* HoMn$_{12}$ (space group I$\bar{4}$m2, #119): r2SCAN meta-GGA reflectance (λ = 450 nm) 46 %, reflectance (λ = 550 nm) 46 %, reflectance (λ = 633 nm) 49 %, reflectance (λ = 650 nm) 50 %
* BaHf$_{2}$CuAs$_{4}$ (space group Cmcm, #63): r2SCAN meta-GGA reflectance (λ = 450 nm) 44 %, reflectance (λ = 550 nm) 47 %, reflectance (λ = 633 nm) 44 %, reflectance (λ = 650 nm) 45 %
* TaAl$_{28}$ (space group I$\bar{4}$3m, #217): r2SCAN meta-GGA reflectance (λ = 450 nm) 87 %, reflectance (λ = 550 nm) 87 %, reflectance (λ = 633 nm) 87 %, reflectance (λ = 650 nm) 87 %
* Ba$_{2}$SiAsP (space group Pmmn, #59): r2SCAN+rVV10 reflectance (λ = 450 nm) 34 %, reflectance (λ = 550 nm) 28 %, reflectance (λ = 633 nm) 38 %, reflectance (λ = 650 nm) 40 %